According to GGA-PBEsol, tetragonal SnZr3Ba4O12 (P4/mmm, #123) ((001)-plane biaxial strain: +2%, cell clamped out of plane) has a mean NN distance of 2.269 Å, a shortest Ba–X distance (X in the first shell) of 2.940 Å and a largest Ba–ligand distance in the first coordination shell of 3.010 Å. At the LDA level, cubic AlMo2Ti (Fm-3m, #225) (same cell size and shape as TiRu2Al) shows a mean NN distance of 2.591 Å and a mean distance between the molybdenum site and the 8 closest atoms of 2.591 Å. At the GGA-PBEsol level, AuCu3Sn4 (P2/m) (+1.5% biaxial strain in the (001) plane, other dimensions held) shows a mean NN distance of 2.645 Å, a shortest Au–X distance (X in the first shell) of 2.598 Å and a largest Au–ligand distance in the first coordination shell of 2.837 Å. At the GGA-PBEsol level, rhombohedral Al2AsSb (R3m, #160) ((0001)-plane biaxial strain: +1%, cell clamped out of plane) shows a mean NN distance of 2.532 Å, a shortest Al–X distance (X in the first shell) of 2.474 Å and a largest Al–ligand distance in the first coordination shell of 2.673 Å. According to PBE+D3(BJ), ZrSnS2Se2 (P2/m) (+3% biaxial strain in the (100) plane, other dimensions held) has a mean NN distance of 2.644 Å, a shortest Se–X distance (X in the first shell) of 2.707 Å and a largest Se–ligand distance in the first coordination shell of 2.769 Å. According to GGA-PBE, tetragonal HfZrO4 (P-4m2, #115) (same cell size and shape as ZrTiO4) has a mean NN distance of 2.049 Å and a mean distance between the hafnium site and the 4 closest atoms of 2.044 Å. According to GGA-PBEsol, Ga4P2SbAs (Cm) (+2.4% biaxial strain in the (001) plane, other dimensions held) has a mean NN distance of 2.443 Å, a shortest P–X distance (X in the first shell) of 2.361 Å and a largest P–ligand distance in the first coordination shell of 2.481 Å. At the r²SCAN level, orthorhombic TiHfSi2O8 (Pmmm, #47) ((010)-plane biaxial strain: -4.5%, cell clamped out of plane) shows a mean NN distance of 1.793 Å, a shortest Ti–X distance (X in the first shell) of 1.803 Å and a largest Ti–ligand distance in the first coordination shell of 2.007 Å. According to GGA-PBE, trigonal SnMgPb4Te6 (P-3m1, #164) (same cell size and shape as Pb4CdSnTe6) has a mean NN distance of 3.207 Å and a mean distance between the magnesium site and the 6 closest atoms of 3.077 Å. At the GGA-PBE level, Ca2ZrTiO6 (Amm2) (on the lattice of Pb2ZrTiO6) shows a mean NN distance of 2.016 Å and a mean distance between the calcium site and the 8 closest atoms of 2.683 Å. At the GGA-PBEsol level, monoclinic GaMgTe2I (P2/m, #10) (same cell size and shape as MgInTe2I) shows a mean NN distance of 2.837 Å and a mean distance between the gallium site and the 4 closest atoms of 2.775 Å. According to GGA-PBE, β-Al2Ca3N4 (uniaxial strain ∥ [001]: +2%, transverse dimensions constant) has a mean NN distance of 2.106 Å, a shortest Al–X distance (X in the first shell) of 1.922 Å and a largest Al–ligand distance in the first coordination shell of 1.980 Å.